{"compound": "gas-phase oxidative addition CoCp(CO) + NH3 → CoH(NH2)Cp(CO)", "method": "ωB97X-D3(BJ)", "q_Hirshfeld(Co) in the first reactant [e]": 0.15, "length of the reacting N–H bond in the second reactant [angstrom]": 1.01, "Mayer's bond order for the reacting nitrogen-hydrogen bond in the second-listed reactant": 1.00, "q_Hirshfeld(N) in reactant 2 [e]": -0.33}
{"compound": "the gas-phase reaction CoCp(CO) + SiH3OH → CoH(OSiH3)Cp(CO)", "system": "second reactant: a molecular model of a lone silanol, in its smallest model; surface modeled: silica", "method": "ωB97X-D3(BJ)", "q_Hirshfeld(Co) in the first reactant [e]": 0.15, "length of the reacting H–O bond in the second reactant [angstrom]": 0.96, "Mayer's bond order for the reacting hydrogen-oxygen bond in the second-listed reactant": 0.94}
{"compound": "gas-phase oxidative addition CoCp(CO) + H2O → CoHCp(OH)(CO)", "method": "ωB97X-D3(BJ)", "q_Hirshfeld(Co) in the first reactant [e]": 0.15, "length of the reacting O–H bond in the second reactant [angstrom]": 0.96, "Mayer's bond order for the reacting oxygen-hydrogen bond in the second-listed reactant": 1.00, "q_Hirshfeld(O) in reactant 2 [e]": -0.33}
{"compound": "the gas-phase oxidative addition CoCl2 + NH3 → CoH(NH2)Cl2", "method": "ωB97X-D3(BJ)", "q_Hirshfeld(Co) in the first reactant [e]": 0.44, "length of the reacting N–H bond in the second reactant [angstrom]": 1.01, "Mayer's bond order for the reacting nitrogen-hydrogen bond in the second-listed reactant": 1.00, "q_Hirshfeld(N) in reactant 2 [e]": -0.33}